Simulation summary

Compound; Symmetry; System; Method; Remark; γ_surf [J m-2]
AgCuO₂; P2₁/c; (001) face, 4.8 Å thick layer; DFT (PBEsol); -; 0.8
TiNbMo; P3m1; (11-20) surface, 6.7 Å film; DFT (PBEsol); -; 2.5
Zr₃O; R3̄c; (101̄0) face, 4.8 Å thick layer; SevenNet-0 (machine-learned potential); -; 1.6
CaY₂Au₃; P4/mmm; (110) face, 10.1 Å thick layer; r2SCAN+SOC; -; 0.9
IrCoCuAl; F4̄3m; (110) face, 6.2 Å thick layer; DFT (PBEsol); -; 2.2
PtAu₃In₂; C2/m; (100) face, 12.7 Å thick layer; hybrid DFT (HSE06); doubtful: it includes the strain energy of another functional's geometry; 0.9
K₂CuVSe₄; Fddd; (100) face, 4.2 Å thick layer; PET-OMat-S (machine-learned potential); -; 0.7
Co₂N; P3̄1m; (112̄0) face, 4.6 Å thick layer; DFT (PBEsol); -; 2.1